Calculated properties

formula  space group  system  method  result
trigonal Ti3CN2  P-3m1  -  MS2  density of states within about 0.4 eV of the Fermi level 0.335 states/eV per atom
monoclinic HfW2VSi4  Pm  -  r2SCAN meta-GGA  density of states within about 0.4 eV of the Fermi level 0.500 states/eV per atom; spin polarisation near the Fermi level 5.36 %; largest spin moment on one atom 1.203 μB
rhombohedral MoSi7C8  R3m  pressure: 2 GPa  BLYP  density of states within about 0.4 eV of the Fermi level 0.142 states/eV per atom
trigonal Al3B5N8  P3m1  -  rVV10  density of states within about 0.4 eV of the Fermi level 0.179 states/eV per atom